DFT results

| Crystal | Case | Functional | Remark | Initial-state Zn 1s core-level shift (CLS) from the mean Zn binding energy in the defect-free film [eV] | Initial-state Zn 1s core-level binding energy shift relative to the same atom in the defect-free structure [eV] |
|---|---|---|---|---|---|
| glassy InGaZnO₄ | Zn atom (bonded to 4 O; 3.72 Å from the defect) at an O vacancy (charge +2; the missing O was bonded to 3 In and 1 Zn; nearest metals In at 2.2 Å, Zn at 2.3 Å, In at 2.4 Å, In at 2.6 Å and Ga at 3.1 Å) | r2SCAN | not checked against measurements; a learned potential made the glass; without the cell's charged background, about 0.2 eV higher per unit of positive charge; with the core hole its sign may differ | 0.41 | 0.33 |